First-principles data

| Formula | System | Functional | Remark | EB(O 1s) (adsorbate-free surface E_vac = 0, calibrated to one experimental line) [eV] | O 1s core-level shift with respect to the substrate line [eV] |
|---|---|---|---|---|---|
| hydroxyl-covered (0001) face of alpha-Al2O3 bearing 15.3 bridged OH groups per square nanometre | surface O atom (bonded to H and 2 Al, and to Al of the adsorbate; donating 2 H bonds to O; 0.2 Å above the adsorbate-free surface's top heavy atom) beside intact adsorbed Al(iBu)3, at a coverage of 0.73/nm² | PBEsol ΔSCF on r2SCAN+rVV10 geometries | its lab check passed, but had no case like this | 536.20 | 1.86 |